{"formula": "amorphous In-Zn oxide (In:Zn = 1:3)", "case": "Zn atom (neighbours O at 1.90, 1.98 and 1.98 Å; H at 1.67 Å; nearest metal Zn at 2.82 Å; 1.67 Å from the defect) at an O vacancy holding one H (charge +1; as H on metal; the missing O was bonded to 1 In and 3 Zn; nearest metals Zn at 1.8 Å, In at 2.1 Å, Zn at 2.5 Å, Zn at 2.6 Å and Zn at 2.9 Å)", "xc": "HSE06 on r²SCAN geometries", "remark": "such values missed their lab check; a learned potential made the glass", "⁶⁷Zn quadrupolar coupling constant C_Q [MHz]": -14.5, "EFG tensor asymmetry": 0.83}